DFT results

Y-doped layered hexagonal GaN (33.3% of cation sites, layers held flat), fully relaxed Ga32Y16N48 supercell, one special quasi-random structure; DFT (LDA) (remark: the same calculation in HSE06 missed its lab check); computed VBM–CBM gap (counting any defect levels): 1.3 eV
adsorbed layer of H atoms on Mo(110), slab area 1.12 × 10⁻¹⁴ cm² per cell; rev-vdW-DF2; surface work function at 0.9 adsorbates/nm²: 4.84 eV; average Bader charge per adsorbate at a coverage of 0.9 nm⁻²: -0.46 e; surface work function at 2.7 adsorbates/nm²: 4.84 eV; average Bader charge per adsorbate at a coverage of 2.7 nm⁻²: -0.46 e; surface work function at 5.3 adsorbates/nm²: 4.86 eV; average Bader charge per adsorbate at a coverage of 5.3 nm⁻²: -0.45 e
(100) surface of β-ZrF4 with one ZrF4 unit added, reaction Zr* + 4 F* + 2 Hhfac(g) → ZrF2(hfac)2(g) + 2 HF(g) at the added Zr atom (originally bonded to 6 F), periodic surface cell, 1.54 nm² in area; RPBE//r²SCAN+rVV10 (remark: r2SCAN+rVV10 missed its lab check on which materials etch); overall reaction energy per removed atom: 0.21 eV
the transition state of the gas-phase reaction CoCp2 + SiH(NH2)3 → CoHCp + Si(NH2)3(cyclo[CHCHCHCHCH]), quartet path; second reactant: a molecular model of a hydride on nitride; surface modeled: silicon nitride; ωB97X-D3(BJ) (remark: another of the model's groups binds in the highest saddle, which may lie too low); imaginary-mode wavenumber (magnitude): 62 cm-1; Co–N distance for the extra bond between the two reactants: 2.11 Å; Mayer bond index of the additional Co–N bond joining the two reactants: 0.45; Co–Si distance for the extra bond between the two reactants: 2.66 Å; Mayer bond index of the additional Co–Si bond joining the two reactants: 0.23; q_Hirshfeld (first reactant fragment): 0.04 e
In_Ni in δ-Ni2Si(100) (Ni-terminated, 0.7 Å below the surface), cell edges b₀ < a₀ < c₀, In sits off the site in the optimized structure; BEEF-vdW on rescaled rev-vdW-DF2 geometries (remark: the same calculation in rev-vdW-DF2 missed its lab check on pure metals; the clean slab may be magnetic); substitution energy ΔE_sub (In source: InH3 gas minus 3/2 H2, Ni sink: bulk ferromagnetic Ni): -1.98 eV
a-SiO2 (4.1 F/nm²), surface O atom (bonded to Si, and to Al of the adsorbate; 2.1 Å below the adsorbate-free surface's top heavy atom) beside reacted AlMe2Cl (split into CH3AlCl (on O) and CH3 (on Si)), adsorbed at an areal density of 0.69/nm²; r²SCAN on r²SCAN+rVV10 geometries (remark: one small patch, and a learned potential made the glass; the surface is metastable, as it has a lower form; other products may be lower); Bader atomic charge q(O) in the electronic ground state: -1.62 e; Q_Bader of O (final state, incl. core-hole charge): -0.90 e
clean (0001) surface of ruthenium, surface Ru atom (bonded to 9 Ru, and to N of the adsorbate; level with the adsorbate-free surface's top heavy atom) beside the adsorbed product of the step aniline → NHPh* + H* (aniline dissociates at a bond to H), adsorbed at an areal density of 0.99/nm²; r²SCAN on r²SCAN+rVV10 geometries (remark: the product may have lower forms); Bader atomic charge q(Ru) in the electronic ground state: 0.18 e; Q_Bader of Ru (final state, incl. core-hole charge): -0.13 e
AlPt5P (No. 123), DFT-r2SCAN optimised crystal structure; DFT-PBEsol; a-axis ρ₀λ figure of merit in the constant-mean-free-path approximation: 44.0 ×10⁻¹⁶ Ω m²; resistivity–mean free path product for transport along c, constant-λ approximation: 31.3 ×10⁻¹⁶ Ω m²; ρ×λ figure of merit (constant mean free path, from the isotropic average of the conductivity tensor): 38.7 ×10⁻¹⁶ Ω m²
Ti substituting for W at the (114)[1-10] symmetric tilt grain boundary in C11b WSi2, substituting for W 1.1 Å from the boundary plane, one solute atom per 0.82 nm²; DFT-r2SCAN (remark: not checked against measurements); solute binding energy relative to a substitutional site in bulk WSi2, negative if bound: -0.23 eV
Al-doped Σ5 (210)[001] symmetric tilt grain boundary in fcc Cu, replacing Cu, 7.0 solute atoms per nm²; PBEsol + Landauer transport (remark: the same calculation in r2SCAN missed its lab check on pure metals' clean boundaries; may not be converged); change in specific resistance relative to the clean grain boundary: 0.053 fΩ m²; specific resistance (resistance × area): 0.192 fΩ m²; ⟨R⟩, average electron reflection probability: 18.2 %; Landauer conductance divided by cross-sectional area: 0.9484 ×10¹⁵ S/m²
atomic O adsorbed on bare cubic TaN(100), distorted, areal density of adsorbates: 0.65 nm⁻²; rev-vdW-DF2 (remark: distant slab atoms move, so it may depend on the cell's size; the thin slab distorts; the surface is metastable, as it has a lower form; a bond of the surface opens); shortest bond length between an O atom of the adsorbate and an Ta atom of the surface: 1.95 Å
amorphous Ti3Al, melt-quenched; LDA on PBEsol geometries (remark: a learned potential made the glass); total DOS per atom at the Fermi energy: 1.2 states/(eV atom); energy above the P63/mmc crystal: 0.196 eV/atom
bilayer van der Waals heterostructure of MoSe2 on WSe2 with parallel alignment and AbA CaC stacking order, sites lettered from the bottom, anions in capitals, strained to a common lattice, doped by two symmetric gates, carriers at 300 K, atoms held fixed, steps are vacuum above minus below, each extrapolated to the plane midway between the outermost atoms; r²SCAN+rVV10 (remark: this method missed its lab check); step in electrostatic potential with 3×10¹³ excess electrons per cm²: -185.2 mV
intermediate in the aqueous cleavage of the Ga-As bond of GaCl2(H2O)-AsH2 (a cluster model of GaAs) by water, 3 further explicit waters, in pure water, hydrolysis; at this point: with the bond whole and no new group other than water on the metal; B3LYP-D4/C-PCM; Ga(central)–As(leaving) bond length: 2.484 Å
a-InGaO (In:Ga = 1:5), O atom (bonded to 2 In and 2 Ga; 3.94 Å from the defect) at interstitial H (charge +1; as a hydroxyl; nearest metals In at 2.4 Å, Ga at 2.5 Å, In at 2.6 Å, Ga at 3.0 Å and Ga at 3.4 Å); HSE06 on r²SCAN geometries (remark: such values missed their lab check; a learned potential made the glass); NQCC C_Q for ¹⁷O: -1.80 MHz
gas-phase reaction AlH(CH3)I → Al(CH3) + HI; r²SCAN-D4//PBE0-D3(BJ) (remark: the same calculation in ωB97M-V missed its lab check on main-group barriers; the saddle lies below the separated products); activation enthalpy ΔH‡ at 298 K, one step: 236.2 kJ mol⁻¹
bond scission of adsorbed CH2NH2 that gives CH2* and NH2* on the Si-terminated (111) surface of NiSi2; harmonic transition-state theory on rev-vdW-DF2 (remark: this method missed its lab check on barriers); log10(k_f/s⁻¹) at 200 °C: 3.1; log10(k_f/s⁻¹) at 300 °C: 4.8; log10(k_f/s⁻¹) at 400 °C: 6.0; log10 of the backward rate constant in site⁻¹ s⁻¹ at 300 °C and unit coverages: 1.4
gas-phase reaction MoF4 → MoF3 + F; CCSD(T)//PBE0-D3(BJ); ΔH_rxn at 298 K: 426.5 kJ mol⁻¹
the aqueous oxidation of the Ge-Si bond of GeH2(SiH3)-SiH3 (a cluster model of SiGe) by HO2⁻, 2 further explicit waters, etchant at 1 mol/L, multistep oxidation; ωB97M-V/SMD//B3LYP-D4 (remark: this method missed its lab check; the vibrations don't confirm a saddle); Gibbs free energy of the first transition state (Si-O bond formation) relative to the separated reactants at 25 °C: 33.0 kJ mol⁻¹
VSi2 (No. 180), vanadium self-interstitial, most favourable hollow-site position identified, excluding dumbbell configurations; RPBE + dilute-defect thermodynamics with r²SCAN vibrations (remark: not checked against measurements); log₁₀ of the thermal-equilibrium defect concentration per lattice site at 400 °C at exact stoichiometry: -37.1; log10 of the equilibrium defect site fraction (per lattice site) at 400 °C, 0.2 at.% Si excess: -47.9; log10 of the equilibrium defect site fraction (per lattice site) at 400 °C, 0.2 at.% V excess: -29.8
hydroxylated monoclinic HfO2(-111) surface (2.3 terminal OH/nm², 2.3 bridging OH/nm²), surface Hf atom (bonded to 6 O, and to F of the adsorbate; 1.7 Å below the adsorbate-free surface's top heavy atom; Hf-O 2.12 to 2.26 Å, Hf-adsorbate F 1.97 Å; one of 2 alike) beside reacted NF3 (split into FN (on O) and 2 × F (on Hf)), adsorbed at an areal density of 0.76/nm²; r²SCAN ΔSCF on r²SCAN+rVV10 geometries (remark: its lab check passed, but had no case like this; other products may be lower; less sure for a transition metal in a compound); Hf 4f7/2 CLS relative to the substrate component: 0.04 eV; initial-state contribution to the substrate-referenced hafnium 4f7/2 binding-energy shift: -0.17 eV; ΔBE_final(Hf 4f7/2) vs. substrate peak: 0.21 eV
bare tungsten(110), reaction [C3H7O]* + Mo(CO)6 → [C3H7O]Mo(CO)5* + CO at a full inhibitor layer of isopropanol (bound by iPrOH → C3H7O* + ½ H2; 4.0 per nm²), lateral cell area 1.48 nm², under 10 Pa of gas; transition-state theory on optB88-vdW//r²SCAN+rVV10 (remark: not checked against measurements; from a constrained structure, not a true saddle; the top may be a constrained point on the way into the layer; with estimated vibrations); log10 of the net turnover frequency in s⁻¹ at 150 °C, neglecting competing reactions: -20.6; log10 of the net turnover frequency in s⁻¹ at 250 °C, neglecting competing reactions: -17.1; log10 of the net turnover frequency in s⁻¹ at 350 °C, neglecting competing reactions: -14.6
amorphous In-Ga-Zn oxide (In:Ga:Zn = 10:1:1), In atom (bonded to 5 O; 3.18 Å from the defect) at interstitial H (charge +1; as a hydroxyl; nearest metals In at 2.5 Å, In at 2.6 Å, In at 2.8 Å, In at 2.9 Å and In at 2.9 Å); HSE06 on r²SCAN geometries (remark: such values missed their lab check, which had only other elements; a learned potential made the glass; the structure isn't a minimum in HSE06; includes a lasting rearrangement of the glass); ¹¹⁵In C_Q: 128 MHz
the gas-phase reaction Al(CH3CH(CH3)O)(CH3)2 + Si(OH)(CH3)(OSiH3)2 → Al(OSi(CH3)(OSiH3)2)(CH3)2 + CH3CH(CH3)OH, second reactant: a molecular model of a silanol beside a methyl; surface modeled: a low-k organosilicate; collision theory for hard spheres 5 Å across (remark: not checked against measurements; no saddle was found, and the real rate may be far lower; the pair has a much lower bound form, so the molecule may stay on the site instead); log10 of the upper-bound bimolecular rate constant in cm³/(molecule·s) at 100 °C (high-pressure limit): -9.6; log10 of the upper-bound bimolecular rate constant in cm³/(molecule·s) at 200 °C (high-pressure limit): -9.5; log10 of the upper-bound bimolecular rate constant in cm³/(molecule·s) at 300 °C (high-pressure limit): -9.5; log10 of the upper-bound bimolecular rate constant in cm³/(molecule·s) at 400 °C (high-pressure limit): -9.5